Within r²SCAN+rVV10, GaN in the flat-layer P6_3/mmc-type hexagonal structure (planarity imposed), with Be on 16.7% and Ge on 16.7% of cation sites (zero pressure, one Ga32Be8Ge8N48 SQS) is found to have an effective coordination of Ga atoms of 3.4, an average bond length of Ga of 1.913 Å, an effective coordination of Be atoms of 2.9, an average bond length of Be of 1.724 Å, an effective coordination of Ge atoms of 3.6 and an average bond length of Ge of 1.870 Å.
Within r²SCAN+rVV10, rock-salt GaN co-doped with 8.33 at.% Be and 8.33 at.% Si (cation basis) (zero pressure, one Ga40Be4Si4N48 SQS) is found to have an effective coordination of Ga atoms of 5.8, an average bond length of Ga of 2.089 Å, an effective coordination of Si atoms of 5.9, an average bond length of Si of 1.937 Å, an effective coordination of Be atoms of 3.0 and an average bond length of Be of 1.724 Å.
rock salt GaN with Li on 4.17% of the cation sites and Ti on 8.33% of the cation sites (stress-free, one quasi-random Ga42Ti4Li2N48 cell) was studied in r²SCAN+rVV10, where its effective coordination of Ga atoms equals 5.9, its average bond length of Ga equals 2.101 Å, its effective coordination of Li atoms equals 6.0, its average bond length of Li equals 2.212 Å, its effective coordination of Ti atoms equals 5.8 and its average bond length of Ti equals 2.076 Å.